DFT results

AuScO₂ (R3̄m) by r²SCAN+rVV10 -> formation enthalpy -2.5 eV atom⁻¹